Calculated properties

Crystal  Space group  Method  Result
Cu2Te2O5Br2  P-4  r²SCAN+U  4p-projected electron count per Br site in the occupied bands 5.5; Br 4p-band center vs. VBM (occupied states) -1.31 eV; 2p-projected electron count per O site in the occupied bands 5.0; O 2p-band center vs. VBM (occupied states) -3.58 eV
HgBa2O2At2  C2/m  r²SCAN+rVV10  5p-projected electron count per Ba site in the occupied bands 5.9; Ba 5p-band center vs. VBM (occupied states) -11.37 eV; 5d-projected electron count per Hg site in the occupied bands 9.7; Hg 5d-band center vs. VBM (occupied states) -6.01 eV; 2p-projected electron count per O site in the occupied bands 5.3; O 2p-band center vs. VBM (occupied states) -1.77 eV
Al4GaPt3Y2  P-4m2  r²SCAN  DOS(EF) 0.56 per eV per atom
CsRb2NpCl6  P21/c  r²SCAN+U  Js 0.13 T